Simulation summary

A-lanthanum(III) oxide, Hf dopant on a La site (Hf$_{La}$), total magnetic moment 0 μB for q = +1 and 1 μB for q = 0, metastable configuration at q = +1 by r2SCAN (remark: a lower state was found; one charge is never the lowest (negative U); this method missed its lab check) -> (1+/0) thermodynamic transition level above the valence band edge 4.02 eV, (1+/0) thermodynamic transition level below the conduction band edge 0.20 eV